Simulation summary

SbAsO₃ in P2₁/c, No. 14, free-standing 2D crystal, 1 layer thick; r²SCAN+D3(BJ); ionization energy 6.25 eV
(010)-oriented InAl₂AsSb₂ surface in Imm2, No. 44, slab thickness = 19.4 Å; r²SCAN+rVV10; ionization energy 5.13 eV
(112̄0)-oriented RbKZn₂P₂ surface in P3̄m1, No. 164, slab thickness = 8.1 Å; DFT (LDA); ionization energy 3.52 eV
(100)-oriented CdZn₂SSe₂ surface in I4̄m2, No. 119, slab thickness = 10.0 Å; DFT (LDA); ionization energy 5.75 eV
(010)-oriented HfVO₄ surface in P2/c, No. 13, slab thickness = 10.2 Å; DFT-HSE06; ionization energy 7.02 eV
SnGeO4 in Pmmm, (001) surface, 9.8 Å film; DFT (LDA); ionization energy 6.90 eV
(112̄0)-oriented CdGeTeO₆ surface in P312, No. 149, slab thickness = 5.1 Å; DFT-PBEsol; ionization energy 7.59 eV
(101̄1)-oriented BaMg₂P₂O₈ surface in P3̄, No. 147, slab thickness = 8.0 Å; DFT-HSE06; ionization energy 7.32 eV